Simulation summary

formula & system & method & smallest Mg bond length, most stable domain-wall configuration [angstrom] & Q_B(Mg), lowest-energy site at the wall [e] & minimum bond length at Mg in the domain where the defect is lowest in energy [angstrom] & Bader charge of Mg in its preferred domain [e] \\
\hline
Mg in place of Al at the 180° domain wall on (10-10) in wurtzite AlN & the zigzag inversion boundary IDB*, charge -1, one defect per 93 Å² of wall & r²SCAN+rVV10 & 1.99 & 1.69 & 2.01 & 1.69 \\
Mg in place of Ti at the 180° domain wall on (100) in tetragonal PbTiO3 & with a and b clamped to SrTiO3, charge -2, defect at (0.5, 0.5, 0.5) of the non-polar parent's cell, one defect per 65 Å² of wall & r²SCAN+rVV10 & 2.02 & 1.76 & 2.01 & 1.76 \\